L12 Au3Pd in Pm-3m, neutral palladium monovacancy (VPd), 32-atom simulation cell; PBE; density of states N(E) averaged over approximately E_F ± 0.4 eV 0.378 states/eV per atom
Ca2Cu6P5 in Fmmm, Cd substituting for Ca, 1 in 4; PBEsol (remark: doubtful: it relaxed to a cell whose proportions differ from the given one's by over 8%); density of states N(E) averaged over approximately E_F ± 0.4 eV 0.249 states/eV per atom
Ti4GeSi7 in C2; PBEsol; density of states N(E) averaged over approximately E_F ± 0.4 eV 0.363 states/eV per atom
Co2PtNi in Pmmm; PBE; density of states N(E) averaged over approximately E_F ± 0.4 eV 1.131 states/eV per atom; spin polarization ratio near the Fermi energy -64.52 %; maximum local spin moment 1.791 μB
YB6 in Pm-3m, lanthanum incorporated on the yttrium sublattice (LaY), sublattice concentration 1/8; PBEsol; density of states N(E) averaged over approximately E_F ± 0.4 eV 0.123 states/eV per atom
GeCSi10 in Cm; PW91; density of states N(E) averaged over approximately E_F ± 0.4 eV 0.070 states/eV per atom
NiCoSi4 in R-3m; revPBE; density of states N(E) averaged over approximately E_F ± 0.4 eV 0.217 states/eV per atom
MoTiS3Se in P3m1; r²SCAN+rVV10 (remark: doubtful); density of states N(E) averaged over approximately E_F ± 0.4 eV 0.165 states/eV per atom